Relaxed structures from a DFT study of Ga on Si's site near the interface of Si3N4 on the polar faces of GaN

They can include metastable forms and reference structures, such as a clean host or a free molecule. Learned potentials proposed many of the starting structures, and made any amorphous part.

A periodic cell (Ga76H21N146Si49, net moment 1 μB), relaxed in r2SCAN:
292
Lattice="11.4786 0 0 -0.4415 11.4701 0 -0.2932 -0.2245 23.9293" pbc="T T T"
H 7.255 10.301 0.022
N 10.159 1.236 0.455
N 0.033 6.633 0.547
N 9.183 4.408 0.689
N 1.688 0.435 0.839
N 6.996 1.968 0.797
N 3.843 2.718 0.844
N 0.763 3.57 0.844
N 6.139 4.984 0.771
N 2.17 8.858 0.827
N 10.54 9.639 0.78
N 4.306 11.091 0.785
N 3.061 5.777 0.863
N 8.307 7.358 0.927
N 5.267 8.079 0.89
N 7.421 10.406 1.011
Ga 8.738 2.503 1.257
Ga 10.137 7.843 1.346
Ga 9.234 10.974 1.319
Ga 6.532 0.275 1.445
Ga 0.406 1.682 1.361
Ga 5.695 3.174 1.409
Ga 10.95 4.878 1.421
Ga 4.755 6.262 1.412
Ga 1.787 7.03 1.362
Ga 0.844 10.184 1.381
Ga 3.375 0.904 1.452
Ga 2.586 4.088 1.466
Ga 7.85 5.564 1.465
Ga 3.92 9.337 1.489
Ga 7.001 8.616 1.555
N 0.358 1.74 3.337
N 8.798 2.504 3.272
N 10.968 4.83 3.34
N 1.696 7.087 3.347
N 10.109 7.846 3.307
N 9.223 10.937 3.297
N 6.538 0.196 3.398
N 3.477 0.947 3.402
N 5.658 3.259 3.369
N 2.573 4 3.406
N 7.879 5.549 3.383
N 4.819 6.314 3.381
N 3.913 9.361 3.407
N 0.818 10.122 3.356
N 7.006 8.611 3.459
Ga 1.685 0.449 3.982
Ga 10.094 1.236 3.99
Ga 7.015 1.994 3.96
Ga 3.905 2.733 4.025
Ga 0.806 3.508 3.996
Ga 9.213 4.266 3.984
Ga 6.105 5.028 4.02
Ga 3.029 5.804 3.978
Ga -0.05 6.6 4.011
Ga 8.355 7.334 4.014
Ga 2.125 8.859 4.014
Ga 10.534 9.645 3.971
Ga 7.459 10.426 4.003
Ga 4.348 11.156 4.048
Ga 5.234 8.08 4.051
N 7.011 1.983 5.931
N 9.218 4.269 5.935
N 3.028 5.797 5.94
N 10.53 9.643 5.93
N 1.691 0.454 5.954
N 10.095 1.22 5.953
N 3.907 2.739 5.974
N 0.812 3.506 5.951
N 6.119 5.027 5.961
N -0.065 6.576 5.955
N 8.347 7.339 5.954
N 5.233 8.088 5.984
N 2.134 8.868 5.961
N 7.457 10.41 5.955
N 4.349 11.155 5.99
Ga 6.564 0.204 6.596
Ga 3.452 0.96 6.61
Ga 0.382 1.727 6.617
Ga 8.766 2.487 6.588
Ga 5.678 3.238 6.591
Ga 2.58 4.017 6.596
Ga 10.982 4.783 6.589
Ga 7.888 5.548 6.563
Ga 4.787 6.293 6.595
Ga 1.715 7.074 6.579
Ga 10.107 7.872 6.594
Ga 7.009 8.62 6.572
Ga 3.903 9.365 6.596
Ga 0.812 10.145 6.608
Ga 9.219 10.908 6.605
N 8.762 2.489 8.542
N 5.672 3.228 8.544
N 10.995 4.781 8.541
N 7.885 5.558 8.5
N 4.792 6.279 8.541
N 1.72 7.067 8.515
N 10.114 7.895 8.541
N 7.004 8.62 8.515
N 3.906 9.348 8.531
N 6.553 0.187 8.558
N 3.455 0.959 8.563
N 0.39 1.721 8.59
N 2.58 4.007 8.556
N 0.823 10.138 8.576
N 9.217 10.905 8.566
Ga 9.208 4.293 9.13
Ga -0.049 6.592 9.131
Ga 8.341 7.349 9.117
Ga 5.242 8.072 9.133
Ga 10.09 1.221 9.198
Ga 6.997 1.97 9.192
Ga 3.902 2.74 9.212
Ga 0.835 3.505 9.238
Ga 6.133 5.01 9.155
Ga 3.018 5.788 9.194
Ga 2.148 8.838 9.18
Ga 7.448 10.389 9.185
Ga 4.322 11.13 9.164
Ga 1.715 0.436 9.258
Ga 10.549 9.671 9.267
N 8.353 7.373 11.031
N 10.069 1.238 11.146
N 9.2 4.332 11.055
N 6.147 4.974 11.105
N 3.01 5.781 11.142
N -0.056 6.623 11.051
N 5.256 8.032 11.067
N 2.169 8.791 11.112
N 4.279 11.077 11.101
N 1.729 0.42 11.233
N 6.997 1.948 11.163
N 3.898 2.742 11.17
N 0.826 3.512 11.241
N 7.433 10.385 11.156
N 10.557 9.734 11.29
Ga 6.475 0.139 11.716
Ga 8.774 2.559 11.709
Ga 10.963 4.86 11.651
Ga 7.874 5.622 11.71
Ga 4.801 6.24 11.702
Ga 10.1 7.892 11.725
Ga 7.002 8.577 11.703
Ga 3.931 9.262 11.737
Ga 3.497 0.944 11.845
Ga 0.366 1.689 11.84
Ga 5.67 3.209 11.774
Ga 1.681 7.039 11.804
Ga 2.602 4.036 11.92
Ga 0.957 10.071 11.923
Ga 9.131 10.989 11.863
H 0.28 1.461 13.392
N 6.066 -0.049 13.541
H 3.812 1.132 13.451
N 8.933 2.958 13.564
N 10.798 5.202 13.586
N 8.091 5.793 13.621
N 5.014 6.075 13.601
N 10.015 7.831 13.629
N 6.99 8.275 13.595
N 1.414 7.116 13.735
N 4.095 8.647 13.723
N 1.697 9.806 13.733
N 2.929 4.243 13.802
N 8.994 0.006 13.943
N 5.548 3.117 13.852
H -0.012 4.536 14.001
H 6.516 3.349 14.101
Si 9.146 4.585 14.079
H 4.302 9.593 14.084
Si 8.416 7.431 14.151
Si 5.508 7.584 14.194
Si 4.538 4.624 14.344
Si -0.203 6.839 14.266
H 0.381 2.655 14.431
Si 2.405 8.355 14.428
Si 5.512 1.288 14.546
H 9.274 10.983 14.522
Si 6.925 11.167 14.617
Si 8.771 1.722 14.722
Ga 0.78 10.585 15.03
N 0.516 3.367 15.154
N 7.186 1.366 15.26
Si 2.151 3.871 15.269
N 1.392 0.922 15.65
N 9.189 4.377 15.749
N 10.515 10.681 15.797
N 4.611 0.416 15.918
N 3.316 2.676 15.86
N 5.685 7.633 15.91
N 8.479 7.873 15.86
N 6.574 10.163 15.928
N 9.994 1.872 15.96
N -0.378 6.801 16.017
N 4.677 4.781 16.076
N 2.777 8.105 16.15
Si 10.569 3.477 16.184
H 9.05 5.183 16.343
Si 11.219 0.815 16.391
Si 2.988 1.116 16.369
N 1.937 5.233 16.388
Si 7.033 8.579 16.444
Si 9.827 7.619 16.906
Si 4.349 7.925 16.89
Si 5.266 10.847 16.927
H 6.389 2.029 17.047
Si 4.505 3.299 16.98
N 1.358 10.221 16.966
Si 3.433 5.368 17.198
Si 0.495 5.75 17.157
Si -0.302 10.246 17.343
N 11.058 4.206 17.621
Si 2.517 9.226 17.602
N 4.265 9.559 17.559
N 5.671 2.33 17.715
H 6.815 6.059 17.834
N 2.619 1.328 18.012
N 10.387 8.922 17.964
N -0.16 0.355 18.088
N 9.404 6.46 18.088
N 4.041 6.683 18.082
N 6.861 0.11 18.176
N 3.479 3.982 18.198
N 7.098 8.76 18.156
H 2.05 0.602 18.419
N 0.615 6.73 18.595
H 8.703 2.148 18.744
Si 7.933 6.005 18.788
Si 7.377 10.349 18.887
Si 2.658 2.734 18.975
Si 10.053 3.884 19.069
Si 5.924 1.263 19.151
N 9.617 2.21 19.183
N 8.349 4.436 19.325
N 2.107 8.85 19.341
Si 10.57 6.516 19.376
Si 10.338 0.687 19.483
N 8.974 10.657 19.532
Si 6.499 8.119 19.72
Si 10.128 9.296 19.656
Si 4.269 6.272 19.816
Si 1.612 7.265 19.942
N 4.975 -0.054 19.958
N 1.269 3.023 19.979
N 10.918 4.981 20.085
N 3.78 2.323 20.178
N 5.423 4.902 20.162
N 7.5 6.86 20.249
N 2.566 5.852 20.278
N 9.902 7.771 20.325
N 4.889 7.915 20.263
N 6.63 9.749 20.32
N 6.395 2.48 20.357
Si 7.111 4.048 20.429
N 2.141 0.315 20.542
Si 1.113 4.653 20.622
N -0.022 9.885 20.626
Si 1.72 10.06 20.597
Si 3.775 0.748 20.812
Si 4.897 3.373 20.768
Si 4.78 9.736 20.806
Si 1.125 1.592 21.078
N 10.985 0.924 21.178
H -0.383 10.689 21.154
Si 8.695 7.373 21.474
H 0.173 8.232 21.526
N 0.708 7.364 21.566
N 3.144 9.871 21.684
Si 7.26 10.094 21.919
N 8.359 0.287 22.157
N 7.367 4.303 22.17
N 0.771 4.831 22.33
N 8.203 8.746 22.325
N 4.532 3.64 22.429
N 9.546 6.03 22.37
N 5.532 10.144 22.409
H 7.557 0.823 22.51
N 4.086 0.938 22.487
Si 9.799 1.26 22.524
N 10.122 3.036 22.532
N 1.68 2.306 22.551
H 5.507 6.124 22.569
Si -0.163 6.241 22.654
Si 8.971 4.398 22.84
Si 5.798 4.726 22.951
Si 4.056 10.825 22.965
Si 3.435 2.409 23.052
Si 0.382 3.355 23.053
H 1.935 8.63 23.734
H 10.173 9.399 23.688
H 7.959 7.282 23.845
H 5.013 7.909 23.8

A periodic cell (Ga76H21N146Si49, charge +1), relaxed in r2SCAN:
292
Lattice="11.4786 0 0 -0.4415 11.4701 0 -0.2932 -0.2245 23.9293" pbc="T T T"
H 7.241 10.304 0.023
N 10.158 1.236 0.453
N 0.029 6.633 0.549
N 9.18 4.407 0.689
N 6.992 1.969 0.793
N 3.84 2.72 0.843
N 0.759 3.57 0.845
N 6.132 4.984 0.767
N 2.167 8.86 0.824
N 10.536 9.639 0.778
N 4.302 11.095 0.788
N 1.684 0.442 0.87
N 3.053 5.779 0.891
N 8.301 7.357 0.927
N 5.263 8.082 0.888
N 7.416 10.407 1.011
Ga 8.733 2.503 1.26
Ga 10.128 7.844 1.349
Ga 9.229 10.974 1.32
Ga 0.389 1.691 1.37
Ga 5.695 3.175 1.413
Ga 10.944 4.878 1.426
Ga 4.763 6.267 1.414
Ga 1.772 7.04 1.37
Ga 0.837 10.176 1.382
Ga 6.532 0.277 1.452
Ga 3.385 0.908 1.462
Ga 2.577 4.076 1.472
Ga 7.846 5.564 1.466
Ga 3.917 9.34 1.492
Ga 6.997 8.618 1.558
N 0.354 1.742 3.339
N 8.794 2.505 3.271
N 10.964 4.831 3.341
N 1.692 7.088 3.347
N 10.104 7.847 3.307
N 9.219 10.938 3.295
N 6.534 0.199 3.4
N 3.472 0.949 3.405
N 5.654 3.26 3.369
N 2.569 4.003 3.407
N 7.874 5.549 3.382
N 4.813 6.315 3.378
N 3.909 9.363 3.408
N 0.814 10.125 3.352
N 7.001 8.612 3.46
Ga 1.68 0.451 3.988
Ga 10.087 1.236 3.993
Ga 7.012 1.996 3.965
Ga 3.903 2.735 4.03
Ga 0.8 3.511 4.001
Ga 9.208 4.267 3.986
Ga 6.102 5.028 4.022
Ga 3.025 5.806 3.984
Ga -0.056 6.601 4.013
Ga 8.35 7.335 4.016
Ga 2.123 8.863 4.016
Ga 10.528 9.647 3.972
Ga 7.455 10.427 4.006
Ga 5.23 8.082 4.053
Ga 4.346 11.157 4.053
N 7.007 1.985 5.933
N 9.213 4.271 5.935
N 3.024 5.799 5.942
N 10.527 9.645 5.929
N 1.687 0.455 5.956
N 10.091 1.222 5.953
N 3.902 2.741 5.976
N 0.809 3.508 5.952
N 6.114 5.029 5.961
N -0.068 6.578 5.956
N 8.343 7.34 5.955
N 5.229 8.089 5.984
N 2.13 8.87 5.961
N 7.453 10.411 5.955
N 4.344 11.157 5.992
Ga 6.56 0.205 6.598
Ga 3.447 0.961 6.614
Ga 0.376 1.729 6.619
Ga 8.762 2.489 6.589
Ga 5.673 3.24 6.594
Ga 2.576 4.019 6.599
Ga 10.977 4.785 6.59
Ga 7.884 5.55 6.564
Ga 4.784 6.295 6.597
Ga 1.711 7.077 6.581
Ga 10.102 7.874 6.594
Ga 7.005 8.622 6.573
Ga 3.899 9.367 6.598
Ga 0.807 10.147 6.608
Ga 9.214 10.909 6.605
N 8.758 2.491 8.542
N 5.667 3.23 8.547
N 10.99 4.783 8.542
N 7.88 5.56 8.502
N 4.789 6.281 8.544
N 1.717 7.068 8.518
N 10.11 7.896 8.542
N 7 8.623 8.516
N 3.903 9.35 8.533
N 6.549 0.189 8.56
N 3.449 0.961 8.567
N 0.385 1.724 8.59
N 2.577 4.009 8.558
N 0.818 10.14 8.576
N 9.213 10.907 8.565
Ga 9.204 4.295 9.13
Ga -0.054 6.594 9.129
Ga 8.336 7.35 9.116
Ga 5.24 8.075 9.131
Ga 10.085 1.223 9.197
Ga 6.994 1.972 9.19
Ga 3.897 2.741 9.212
Ga 0.831 3.507 9.237
Ga 6.13 5.011 9.155
Ga 3.016 5.789 9.191
Ga 2.144 8.841 9.176
Ga 7.444 10.392 9.185
Ga 4.319 11.133 9.165
Ga 1.707 0.439 9.257
Ga 10.543 9.673 9.263
N 8.349 7.373 11.033
N 10.063 1.241 11.143
N 9.197 4.334 11.056
N 6.144 4.975 11.11
N 3.011 5.783 11.146
N -0.059 6.627 11.052
N 5.255 8.033 11.069
N 2.166 8.795 11.115
N 4.276 11.081 11.103
N 1.717 0.419 11.233
N 6.992 1.951 11.163
N 3.893 2.744 11.175
N 0.825 3.518 11.24
N 7.43 10.389 11.157
N 10.552 9.734 11.291
Ga 6.472 0.144 11.714
Ga 8.771 2.561 11.709
Ga 10.959 4.862 11.65
Ga 7.873 5.623 11.711
Ga 4.803 6.242 11.701
Ga 10.095 7.894 11.722
Ga 7.002 8.582 11.7
Ga 3.932 9.266 11.725
Ga 0.355 1.697 11.846
Ga 5.667 3.208 11.768
Ga 1.679 7.04 11.784
Ga 3.484 0.942 11.85
Ga 2.6 4.036 11.911
Ga 0.944 10.075 11.909
Ga 9.128 10.995 11.865
H 3.736 1.101 13.441
H 0.255 1.5 13.391
N 6.081 -0.027 13.546
N 8.926 2.96 13.565
N 10.788 5.209 13.584
N 8.082 5.795 13.628
N 5.018 6.081 13.606
N 10.013 7.832 13.628
N 6.993 8.284 13.596
N 1.418 7.107 13.733
N 4.099 8.648 13.726
N 1.65 9.736 13.749
N 2.937 4.275 13.818
N 9.009 0.003 13.943
N 5.552 3.116 13.87
H -0.028 4.537 14.007
H 6.527 3.353 14.092
Si 9.138 4.585 14.083
H 4.302 9.594 14.09
Si 8.414 7.433 14.153
Si 5.518 7.591 14.198
Si -0.22 6.835 14.272
Si 4.564 4.632 14.364
Si 2.431 8.328 14.439
H 0.412 2.668 14.469
H 9.296 10.98 14.522
Si 5.565 1.302 14.567
Si 6.944 11.166 14.616
Si 8.801 1.72 14.725
Ga 0.826 10.576 15.082
N 0.511 3.424 15.151
N 7.216 1.366 15.278
Si 2.138 3.907 15.29
N 1.41 0.928 15.567
N 9.185 4.374 15.754
N 10.522 10.673 15.783
N 4.613 0.447 15.905
N 10.033 1.871 15.948
N 3.313 2.726 15.868
N 5.697 7.633 15.914
N 8.48 7.873 15.862
N 6.57 10.167 15.927
N -0.378 6.804 16.023
N 4.697 4.801 16.094
N 2.804 8.085 16.15
Si 10.572 3.482 16.188
Si -0.192 0.815 16.342
Si 2.957 1.145 16.312
H 9.033 5.177 16.349
N 1.946 5.261 16.407
Si 7.039 8.586 16.446
Si 9.82 7.618 16.912
Si 4.37 7.925 16.9
Si 5.262 10.862 16.92
Si 4.519 3.317 16.991
N 1.323 10.135 16.992
H 6.406 2.043 17.062
Si 3.443 5.382 17.213
Si 0.49 5.758 17.168
Si -0.329 10.236 17.339
N 4.254 9.567 17.544
N 11.062 4.214 17.628
Si 2.507 9.199 17.627
N 5.673 2.331 17.718
H 6.818 6.056 17.839
N 2.604 1.337 17.973
N 10.348 8.922 17.968
N -0.147 0.355 18.069
N 9.407 6.456 18.097
N 4.053 6.693 18.098
N 6.85 0.111 18.177
N 3.483 3.989 18.204
N 7.093 8.764 18.159
H 1.977 0.632 18.337
N 0.615 6.741 18.605
H 8.71 2.152 18.741
Si 7.936 6.001 18.794
Si 7.375 10.356 18.888
Si 2.662 2.724 18.964
Si 10.058 3.885 19.071
Si 5.913 1.26 19.159
N 9.626 2.213 19.175
N 8.357 4.436 19.337
Si 10.573 6.519 19.384
N 2.129 8.835 19.367
Si 10.35 0.69 19.46
N 8.974 10.667 19.529
Si 6.505 8.126 19.723
Si 10.119 9.303 19.657
Si 4.278 6.274 19.829
N 4.976 -0.069 19.963
N 1.288 3.022 19.986
Si 1.616 7.263 19.959
N 3.806 2.304 20.144
N 10.933 4.982 20.088
N 5.429 4.901 20.162
N 2.571 5.85 20.286
N 7.507 6.865 20.253
N 9.901 7.774 20.336
N 4.897 7.916 20.275
N 6.636 9.752 20.325
N 6.401 2.476 20.359
Si 7.118 4.041 20.435
N 2.143 0.313 20.53
Si 1.129 4.651 20.629
N -0.022 9.88 20.625
Si 1.723 10.056 20.6
Si 3.775 0.74 20.809
Si 4.898 3.37 20.762
Si 4.783 9.732 20.816
Si 1.125 1.586 21.075
H -0.384 10.688 21.149
N 10.986 0.923 21.17
Si 8.693 7.372 21.487
H 0.174 8.235 21.538
N 0.7 7.361 21.572
N 3.142 9.871 21.695
Si 7.262 10.097 21.924
N 8.359 0.288 22.161
N 7.364 4.3 22.174
N 0.777 4.828 22.336
N 8.203 8.746 22.332
N 4.52 3.64 22.42
N 9.546 6.023 22.37
N 5.533 10.145 22.414
H 7.56 0.819 22.529
N 4.084 0.939 22.484
Si 9.8 1.258 22.519
N 10.121 3.035 22.529
N 1.675 2.294 22.555
H 5.499 6.121 22.565
Si -0.166 6.235 22.661
Si 8.968 4.393 22.844
Si 5.791 4.724 22.948
Si 4.056 10.827 22.97
Si 3.434 2.406 23.053
Si 0.377 3.349 23.053
H 1.935 8.631 23.732
H 10.165 9.398 23.686
H 7.95 7.284 23.846
H 5.01 7.914 23.797

A periodic cell (Ga76H21N146Si49, charge -1), relaxed in r2SCAN:
292
Lattice="11.4786 0 0 -0.4415 11.4701 0 -0.2932 -0.2245 23.9293" pbc="T T T"
H 7.24 10.304 0.021
N 10.16 1.235 0.449
N 0.031 6.631 0.551
N 9.183 4.407 0.691
N 1.685 0.434 0.839
N 6.994 1.968 0.797
N 3.839 2.718 0.844
N 0.762 3.569 0.842
N 6.136 4.985 0.772
N 2.167 8.858 0.828
N 10.538 9.637 0.78
N 4.304 11.093 0.786
N 3.058 5.778 0.864
N 8.303 7.357 0.928
N 5.264 8.08 0.891
N 7.417 10.406 1.01
Ga 8.738 2.501 1.256
Ga 10.134 7.842 1.349
Ga 9.231 10.975 1.316
Ga 6.529 0.276 1.448
Ga 0.403 1.681 1.361
Ga 5.693 3.174 1.41
Ga 10.949 4.876 1.423
Ga 4.753 6.263 1.415
Ga 1.784 7.03 1.365
Ga 0.841 10.184 1.383
Ga 3.372 0.904 1.453
Ga 2.583 4.088 1.466
Ga 7.848 5.563 1.467
Ga 3.917 9.34 1.49
Ga 6.998 8.617 1.557
N 0.354 1.74 3.336
N 8.794 2.504 3.27
N 10.965 4.831 3.341
N 1.691 7.088 3.349
N 10.104 7.846 3.308
N 9.218 10.938 3.294
N 6.533 0.197 3.399
N 3.472 0.947 3.402
N 5.654 3.259 3.368
N 2.569 4.001 3.406
N 7.875 5.549 3.384
N 4.815 6.315 3.382
N 3.909 9.362 3.408
N 0.813 10.122 3.356
N 7.002 8.612 3.459
Ga 1.68 0.449 3.988
Ga 10.089 1.236 3.993
Ga 7.011 1.995 3.965
Ga 3.9 2.733 4.029
Ga 0.802 3.508 4
Ga 9.209 4.265 3.988
Ga 6.101 5.028 4.023
Ga 3.024 5.804 3.983
Ga -0.055 6.601 4.016
Ga 8.35 7.335 4.02
Ga 2.12 8.86 4.019
Ga 10.528 9.647 3.975
Ga 7.455 10.427 4.008
Ga 5.229 8.081 4.057
Ga 4.344 11.157 4.053
N 7.005 1.983 5.931
N 9.211 4.27 5.935
N 3.022 5.798 5.942
N 10.522 9.644 5.929
N 1.684 0.454 5.955
N 10.088 1.22 5.951
N 3.901 2.739 5.974
N 0.806 3.507 5.95
N 6.113 5.027 5.961
N -0.072 6.578 5.957
N 8.341 7.341 5.957
N 5.228 8.09 5.986
N 2.128 8.87 5.963
N 7.451 10.411 5.955
N 4.343 11.156 5.991
Ga 6.558 0.204 6.607
Ga 3.445 0.96 6.62
Ga 0.373 1.728 6.626
Ga 8.76 2.487 6.596
Ga 5.671 3.238 6.599
Ga 2.575 4.017 6.603
Ga 10.976 4.784 6.595
Ga 7.882 5.55 6.57
Ga 4.782 6.295 6.603
Ga 1.709 7.076 6.586
Ga 10.101 7.876 6.605
Ga 7.003 8.624 6.584
Ga 3.896 9.368 6.606
Ga 0.803 10.145 6.618
Ga 9.211 10.909 6.616
N 8.754 2.489 8.542
N 5.664 3.229 8.545
N 10.987 4.784 8.541
N 7.876 5.561 8.502
N 4.786 6.28 8.544
N 1.714 7.068 8.518
N 10.106 7.902 8.547
N 6.997 8.626 8.521
N 3.897 9.35 8.535
N 6.545 0.189 8.561
N 3.445 0.959 8.566
N 0.379 1.724 8.588
N 2.574 4.008 8.556
N 0.809 10.136 8.577
N 9.208 10.906 8.566
Ga 9.2 4.293 9.136
Ga -0.059 6.596 9.138
Ga 8.334 7.351 9.127
Ga 5.235 8.076 9.143
Ga 10.081 1.217 9.217
Ga 6.989 1.97 9.205
Ga 3.894 2.739 9.225
Ga 0.829 3.506 9.247
Ga 6.126 5.009 9.165
Ga 3.011 5.789 9.202
Ga 2.136 8.841 9.191
Ga 7.444 10.397 9.214
Ga 4.315 11.133 9.183
Ga 1.701 0.435 9.266
Ga 10.534 9.683 9.3
N 8.345 7.373 11.038
N 10.058 1.236 11.145
N 9.191 4.335 11.054
N 6.14 4.972 11.112
N 3.007 5.784 11.144
N -0.066 6.627 11.053
N 5.249 8.034 11.071
N 2.158 8.792 11.119
N 4.268 11.082 11.111
N 1.703 0.414 11.219
N 6.987 1.952 11.166
N 3.89 2.741 11.172
N 0.824 3.522 11.237
N 7.423 10.394 11.169
N 10.537 9.745 11.309
Ga 6.464 0.148 11.748
Ga 8.772 2.554 11.718
Ga 10.954 4.861 11.658
Ga 7.869 5.621 11.721
Ga 4.797 6.242 11.71
Ga 10.094 7.905 11.732
Ga 6.998 8.589 11.703
Ga 3.921 9.269 11.746
Ga 0.349 1.692 11.846
Ga 5.659 3.202 11.787
Ga 1.672 7.037 11.806
Ga 3.461 0.939 11.87
Ga 2.601 4.036 11.932
Ga 0.936 10.073 11.943
Ga 9.103 11.02 11.994
H 3.606 1.101 13.437
H 0.26 1.514 13.387
N 6.031 -0.015 13.57
N 8.942 2.962 13.561
N 10.78 5.208 13.581
N 8.085 5.791 13.634
N 5.03 6.076 13.604
N 10.016 7.834 13.636
N 6.997 8.278 13.593
N 1.416 7.081 13.738
N 4.105 8.635 13.723
N 1.699 9.758 13.734
N 2.95 4.264 13.808
N 8.952 0.047 13.852
N 5.566 3.116 13.877
H -0.03 4.54 14.009
H 6.542 3.357 14.093
Si 9.14 4.578 14.088
Si 8.417 7.431 14.148
H 4.296 9.584 14.085
Si 5.52 7.584 14.194
Si -0.207 6.83 14.263
Si 4.557 4.63 14.364
Si 2.413 8.32 14.423
H 0.435 2.679 14.472
Si 5.614 1.315 14.62
Si 6.972 11.176 14.572
Si 8.84 1.649 14.658
N 0.524 3.45 15.139
Ga 0.979 10.619 15.101
N 7.25 1.367 15.296
Si 2.162 3.903 15.274
H 9.732 10.413 15.294
N 1.441 0.936 15.594
N 9.191 4.363 15.758
N 10.597 10.651 15.767
N 4.63 0.467 15.931
N 10.068 1.85 15.915
N 3.357 2.744 15.875
N 5.706 7.636 15.91
N 8.488 7.892 15.857
N 6.583 10.178 15.911
N -0.38 6.796 16.021
N 4.714 4.828 16.096
N 2.808 8.075 16.142
Si 10.586 3.472 16.168
Si -0.126 0.845 16.322
Si 2.972 1.191 16.32
H 9.06 5.168 16.355
N 1.955 5.256 16.409
Si 7.038 8.602 16.435
Si 9.818 7.599 16.907
Si 4.371 7.932 16.884
Si 5.268 10.863 16.905
Si 4.538 3.337 16.994
N 1.322 10.102 17.006
H 6.423 2.059 17.063
Si 3.451 5.391 17.206
Si 0.502 5.752 17.159
Si -0.301 10.21 17.368
N 4.267 9.567 17.547
N 11.062 4.208 17.618
Si 2.521 9.182 17.618
N 5.706 2.365 17.731
H 6.811 6.053 17.841
N -0.151 0.336 18.041
N 2.622 1.357 17.984
N 10.321 8.923 17.96
N 9.399 6.448 18.095
N 4.056 6.704 18.098
N 6.862 0.116 18.176
N 3.505 4.009 18.219
N 7.097 8.768 18.154
H 2.068 0.614 18.381
H 8.757 2.136 18.631
N 0.61 6.743 18.602
Si 7.929 5.997 18.795
Si 7.376 10.358 18.883
Si 2.672 2.745 18.96
Si 5.932 1.271 19.148
Si 10.06 3.885 19.057
N 9.629 2.207 19.153
N 8.353 4.432 19.337
Si 10.355 0.687 19.439
Si 10.569 6.514 19.378
N 2.135 8.833 19.371
N 8.977 10.668 19.529
Si 6.502 8.126 19.716
Si 10.111 9.295 19.659
Si 4.275 6.279 19.821
N 4.981 -0.052 19.963
N 1.281 3.029 19.975
Si 1.613 7.264 19.956
N 10.921 4.979 20.086
N 3.783 2.325 20.176
N 5.431 4.907 20.178
N 2.567 5.854 20.287
N 7.5 6.864 20.251
N 9.904 7.768 20.333
N 4.898 7.921 20.278
N 6.638 9.754 20.321
N 6.395 2.477 20.374
Si 7.114 4.041 20.436
N 2.147 0.313 20.535
Si 1.118 4.654 20.62
N -0.022 9.887 20.608
Si 1.727 10.056 20.596
Si 3.779 0.751 20.807
Si 4.897 3.375 20.77
Si 4.784 9.739 20.808
Si 1.132 1.596 21.063
H -0.378 10.704 21.119
N 10.989 0.934 21.154
Si 8.693 7.372 21.475
H 0.169 8.232 21.536
N 0.707 7.367 21.581
N 3.147 9.874 21.694
Si 7.263 10.095 21.918
N 8.364 0.287 22.156
N 7.367 4.302 22.178
N 0.771 4.831 22.331
N 8.206 8.747 22.328
N 4.527 3.644 22.432
N 9.544 6.028 22.374
N 5.537 10.15 22.412
H 7.564 0.822 22.515
N 4.086 0.941 22.486
Si 9.805 1.26 22.506
N 1.678 2.304 22.547
N 10.122 3.035 22.529
H 5.508 6.127 22.576
Si -0.165 6.239 22.657
Si 8.97 4.397 22.842
Si 3.433 2.41 23.05
Si 0.382 3.353 23.049
Si 5.796 4.727 22.951
Si 4.057 10.828 22.964
H 1.932 8.63 23.735
H 10.169 9.395 23.689
H 7.956 7.283 23.846
H 5.01 7.91 23.801
